Computed values

C in Fd-3m, As on C's site next to interstitial H, in its lowest form at each charge | DD-r2SCAN | lowest principal value of the elastic dipole (positive if it expands the crystal) (charge 0) 31.0 eV | middle principal value of the elastic dipole (positive if it expands the crystal) (charge 0) 46.3 eV | highest principal value of the elastic dipole (positive if it expands the crystal) (charge 0) 46.3 eV
RuSi(210) surface in #221, outer planes as cut: Si/Ru/Si/Ru at depths of 0.0/0.7/1.3/2.0 Å | rev-vdW-DF2 (remark: not checked against measurements) | surface energy (at mid-range chemical potentials) 2.3 J/m2 | surface energy (Si-poor limit) 2.4 J/m2 | surface energy (Si-rich limit) 2.2 J/m2
a-SiO2 with an OH site density of 4.1 sites/nm², reaction O-H* + Hf(MeCp)2Me(OMe) → O-Hf(MeCp)2Me* + MeOH (Hf(MeCp)2Me(OMe) = methoxo(methyl)bis(methylcyclopentadienyl)hafnium) at a full inhibitor layer of acetic acid (bound by AcOH + OH* → C2H3O2* + H2O; 3.4 per nm²), 1.45 nm² periodic slab, gas held at 10 Pa | transition-state theory on ωB97M-V//r2SCAN+rVV10 (remark: not checked against measurements; a spectator ligand has slipped on or left its metal; from a constrained structure, not a true saddle; one patch of a glass that a learned potential made; the slab has a lower form; with estimated vibrations) | log10 of the net rate per site in s⁻¹, ignoring competing reactions (150 °C) -19.2 | log10 of the net rate per site in s⁻¹, ignoring competing reactions (250 °C) -16.4 | log10 of the net rate per site in s⁻¹, ignoring competing reactions (350 °C) -14.6
a free-standing (101) film of 8 cation layers cut from polar orthorhombic (Pca21) HfO2, polar axis c, bare | r2SCAN on r2SCAN+rVV10 geometries (remark: not checked against measurements) | energy of the crystal that it was cut from relative to the bulk monoclinic (P21/c) phase 61.7 meV per cation
a-Al2O3 with an OH site density of 7.2 sites/nm², reaction Ru(cymene)(chd) → Ru(cymene)* + chd (Ru(cymene)(chd) = (1,3-cyclohexadiene)(p-cymene)ruthenium), simulation cell cross-section 1.11 nm² | HSE06-D3(BJ)//r2SCAN+rVV10 (remark: r2SCAN+rVV10 missed its lab check on barriers; a lower path may exist; crowded by its periodic images; one patch of a glass that a learned potential made; the products lie above the transition state; the saddle may be that of another motion; the slab has a lower form) | transition-state energy (relative to the separated reactants) 0.10 eV
Σ43 (335)[1-10] symmetric tilt grain boundary in diamond-cubic Ge | r²SCAN (remark: not checked against measurements; may depend on the cell's size) | work of separation 1.99 J/m²
a-GaZnO (Ga:Zn = 1:5), O atom (bonded to 1 Ga and 3 Zn at 1.90 to 2.02 Å), non-defective cell, melt-quench realization 2 | r2SCAN with semicore states (remark: such values missed their lab check; a learned potential made the glass) | quadrupole coupling C_Q of ¹⁷O 1.38 MHz
shorted MFM stack of IrAl(110)/o-ZrO2(001) (Pca21)/IrAl(110), 8-cation-layer film, IrAl (CsCl structure) strained to the film lattice, abrupt monodomain model, polarization referenced to the cubic fluorite phase and pointing from the first layer to the last | r2SCAN+rVV10 (remark: not checked against measurements) | density of states at the Fermi level in cation plane 1 0.052 per eV per cation | density of states at the Fermi level in cation plane 2 0.0020 per eV per cation | density of states at the Fermi level in cation plane 3 0.00014 per eV per cation | density of states at the Fermi level in cation plane 4 1.1e-05 per eV per cation | density of states at the Fermi level in cation plane 5 2.1e-05 per eV per cation | density of states at the Fermi level in cation plane 6 0.00026 per eV per cation